First-principles data

compound & case & method & remark & initial-state O 1s binding-energy shift (relative to its element's mean in the defect-free film) [eV] & initial-state O 1s binding-energy shift (relative to the same atom without the defect) [eV] \\
\hline
amorphous InGaZnO4 (cooled at 3 K/ps) & O atom (bonded to 1 In and 3 Zn; 3.49 Å from the defect) at an O vacancy with one H 2.2 Å away (charge -1; as H on metal; the missing O was bonded to 2 Ga and 1 Zn; the metals nearest to the vacant site are Ga at 1.6 Å, Ga at 1.6 Å, Zn at 2.1 Å, Ga at 3.2 Å and Zn at 3.4 Å) & r²SCAN & not checked against measurements; a learned potential made the glass; metals trap two of the electrons, and in HSE06 such forms are almost never as stable as charge +1; without the cell's charged background, about 0.2 eV higher per unit of positive charge; with the core hole its sign may differ & 0.37 & -0.01 \\
amorphous indium gallium zinc oxide with an atomic ratio of In:Ga:Zn = 3:1:1 & O atom (bonded to 2 In and 1 Ga; to 3 In and 1 Ga without the defect; 3.05 Å from the defect) at an O vacancy (charge +2; the missing O was bonded to 1 In and 2 Ga; nearest metals Ga at 2.1 Å, Ga at 2.2 Å, In at 2.8 Å, In at 3.4 Å and In at 3.5 Å) & r²SCAN & not checked against measurements; a learned potential made the glass; without the cell's charged background, about 0.2 eV higher per unit of positive charge; with the core hole its sign may differ & 0.04 & 0.30 \\
amorphous In-Ga oxide (In:Ga = 1:5) & O atom (bonded to 3 Ga; 3.94 Å from the defect) at interstitial H (charge -1; as H on metal; nearest metals Ga at 1.6 Å, Ga at 2.9 Å, In at 3.4 Å, In at 3.4 Å and Ga at 3.5 Å) & r²SCAN & not checked against measurements; a learned potential made the glass; usually not the lowest form at this charge; without the cell's charged background, about 0.2 eV higher per unit of positive charge; with the core hole its sign may differ & 0.24 & 0.07 \\